DFT results

When Ba2BiTaO6 (space group I4/m) is calculated with DFT-LDA (remark: doubtful), the minimum first-shell distance around Ba is 2.703 Å. When BaSrIrO4 (space group I4mm) (biaxial ε∥ = +2.4%, (001) plane) is calculated with GGA-PBEsol (remark: doubtful), the minimum first-shell distance around Ba is 2.481 Å and the maximum distance from Ba to its first-shell neighbors is 2.855 Å.